Calculated properties

formula, system, method, remark, shortest bond length Sc-C [Å], longest bond length Sc-C [Å], bond length Sc-O (to the surface) [Å], height above the adsorbate-free surface's top heavy atom [Å]
α-cristobalite SiO2(101) surface with 4.9 single silanol groups per nm², "Sc atom (bonded to 11 C, and to O of the surface) of intact adsorbed ScCp3, adsorbed at an areal density of 0.61/nm²", r2SCAN+rVV10, "partly dissociated, with a bond stretched by over 18%", 2.43, 2.53, 2.34, 2.2